DFT results

With HSE06 hybrid DFT, we obtain for Hf3Zr13W2P18 in C2 (far configuration) a density of states within about 0.4 eV of the Fermi level of 0.447 states/eV per atom. With HSE06 hybrid DFT, we obtain for a neutral In monovacancy (site 1 of 3) in Mg2In5Bi in Pbam (supercell size: 32 atoms) a density of states within about 0.4 eV of the Fermi level of 0.404 states/eV per atom. With r2SCAN meta-GGA, we obtain for a neutral Hf monovacancy in HfNi2ZnAl4 in I4/mmm (supercell size: 32 atoms) a density of states within about 0.4 eV of the Fermi level of 0.375 states/eV per atom. With HSE06 hybrid DFT, we obtain for MoSi5C6 in P3m1 a density of states within about 0.4 eV of the Fermi level of 0.109 states/eV per atom.